Task: estimate the r2SCAN+D4 result for ordered LiI0.5Br0.5 (P4mm).
Answer: energy of formation -1.51 eV per atom

Q: What does hybrid DFT (HSE06) give for RbKPdP2 (Cmcm)?
A: The calculated band gap is 1.72 eV.

Q: What does hybrid DFT (HSE06) give for CrS (Pbcm)?
A: The net moment is 0.00 μB per atom.

Q: What does DFT (r2SCAN) give for KBS2 (R-3c)?
A: The highest vibration at Γ, without the longitudinal shift is 952 cm⁻¹, the strongest Raman line between 120 and 400 cm⁻¹ is 314 cm⁻¹, the scattering efficiency of the strongest Raman line between 120 and 400 cm⁻¹ is 154.5 10⁻⁹ per cm and steradian, the scattering efficiency of all the Raman lines between 120 and 400 cm⁻¹, longitudinal ones aside is 355.2 10⁻⁹ per cm and steradian and the share of the strongest Raman line between 120 and 400 cm⁻¹ in the spectrum's area is 18 %.